hexagonal YPtAl in P-62m
functional: TM
enthalpy of formation: -1.04 eV/atom

monoclinic Mg3Zn2O5 in C2/m
functional: DSH
calculated smallest valence-to-conduction band gap at the same k-point: 6.442 eV

MnPtNi4 in Cmmm, -0.75% uniaxial strain along [100]
functional: r2SCAN
remark: without LO-TO splitting
maximum zone-center phonon frequency (no LO-TO splitting): 267 cm^-1

ScTi2N3 in P-3m1
functional: PBEsol
bulk resistivity at room temperature: 21.2 μΩ-cm

MgLu3C in Pm-3m, on the lattice of MgY3C
functional: r2SCAN
average nearest-neighbour interatomic distance: 2.704 angstrom
mean distance d_avg of the 2 nearest atoms from the Lu site: 2.497 angstrom

hexagonal LiAgTe in P-6m2
functional: r2SCAN+SOC
remark: doubtful: the gap is so narrow that the bands may be crossed or inverted
calculated smallest valence-to-conduction band gap at the same k-point: 0.510 eV

CrCo2Ni2 in C2/m
functional: PBEsol
remark: doubtful
enthalpy of formation: 0.02 eV/atom

rhombohedral LaBiO3 in R-3, under 2 GPa pressure
functional: PBEsol
lowest optical-branch frequency at the BZ center (negative for an imaginary mode): 102.8 cm^-1
average high-frequency dielectric constant: 5.621
long-wavelength index of refraction (isotropic average): 2.371
n_e − n_o: -0.082

tetragonal Pd8Ga in I4/mmm
functional: PET-OMat-S (machine-learned potential)
cell volume per atom: 15.2 A^3/atom

cubic PdGa in P2_13
functional: PET-OMAD-S (machine-learned potential)
remark: without LO-TO splitting
maximum zone-center phonon frequency (no LO-TO splitting): 229 cm^-1

Sn4SiGe3 in Cm, +1% uniaxial strain along [001]
functional: GFN1-xTB (tight binding)
cell volume per atom: 27.3 A^3/atom

CaPb4Se4S in I4/m
functional: PBEsol
bulk modulus B_0: 55 GPa